Calculations on the ThPo2Br2 (001) surface (C2/m, No. 12) (d_slab = 6.7 Å) with DFT (PBEsol) yield an average nearest-neighbor distance of 2.911 angstrom, a separation of the film's two opposite outermost atomic planes of 5.042 angstrom and a shortest nearest-neighbor distance of 2.899 angstrom.